Computed values

PBEsol gives the band of the antisymmetric Hf-Cl stretch of Cl bonded to Hf (one mode per cell) at the reacting site after the step Ga-O-H* + HfCl4 → Ga-O-HfCl3* + HCl (earlier: GaMe3 binds at O-H and loses Me as CH4, then H2O replaces the grafted group's Me with OH, releasing CH4 (twice)) on α-cristobalite SiO2(101) with 4.9 single silanols per nm² (1.6 nm² cell) (remark: another conformer than in r2SCAN+rVV10; the product may have lower forms) a mean length of the stretching bonds of 2.357 Å.